CaMgTl (P-62m, hexagonal) was studied in r²SCAN, where its density equals 5.51 g/cm³, its energy above competing phases equals -33 meV/atom, its cohesive energy equals 2.35 eV/atom and its states at Fermi level equals 0.47 per eV per atom.

Ti2Si3 (Fmmm, orthorhombic) was studied in r²SCAN, where its density equals 4.08 g/cm³, its energy above competing phases equals 98 meV/atom, its cohesive energy equals 5.22 eV/atom and its states at Fermi level equals 0.21 per eV per atom.

Within r2SCAN+rVV10, NaBa2O (Cmme, orthorhombic) is found to have a density of 2.93 g/cm³, an energy above competing phases of -7 meV/atom, a cohesive energy of 3.54 eV/atom and a states at Fermi level of 0.49 per eV per atom.

ScHf3Zr2 (P6mm, hexagonal) was studied in r²SCAN, where its density equals 9.42 g/cm³, its cohesive energy equals 5.74 eV/atom and its states at Fermi level equals 0.504 per eV per atom.

Ga2AlN3 (Cmc2_1, orthorhombic) was studied in r²SCAN, where its density equals 5.21 g/cm³, its energy above competing phases equals 1 meV/atom and its cohesive energy equals 4.90 eV/atom.

SrSiF6 (R-3m, rhombohedral) was studied in r2SCAN+rVV10, where its density equals 4.17 g/cm³, its energy above competing phases equals -131 meV/atom and its cohesive energy equals 5.37 eV/atom.

Within r²SCAN, TiTa3 (Fm-3m, cubic) is found to have a density of 13.73 g/cm³, an energy above competing phases of 62 meV/atom, a cohesive energy of 7.08 eV/atom and a states at Fermi level of 1.37 per eV per atom.

Within r2SCAN+rVV10, AcSb (Fm-3m, cubic) is found to have a density of 7.46 g/cm³, an energy above competing phases of -331 meV/atom, a cohesive energy of 4.82 eV/atom and a states at Fermi level of 0.02 per eV per atom.